DFT results

Q: What does PBE+D3(BJ) give for a sheet of InGaTe2 (remark: doubtful)?
A: The E_vac − E_VBM is 5.26 eV.

Task: estimate the DFT-r2SCAN result for a sheet of GeBi2Te4 (strained +1% along both in-plane axes) (remark: doubtful).
Answer: E_vac − E_VBM 4.84 eV